Calculated properties

HLE16 run on C3N (space group Cmmm), neutral carbon on the nitrogen site (C_{N}), 32-atom cell (remark: doubtful: the moment doesn't fit the electron count, so bands are partly filled on this k-mesh) finished: theoretical gap between filled and empty levels = 0.000 eV
r²SCAN run on SrCa2Zn2Si2 (space group R-3m), (11-20) surface, 10.4 Å film finished: mean distance to the nearest neighbour = 2.683 Å, distance between the film's outermost nuclei = 8.738 Å, shortest distance between two atoms = 2.337 Å
HSE06 run on CoGePt(11-20) surface (space group P3m1), 6.1 Å film finished: theoretical band gap = 0.00 eV
PBEsol run on AsCd4ISe2 (space group I-42m) (remark: doubtful) finished: hole mass (harmonic mean over directions) = 0.118 m_e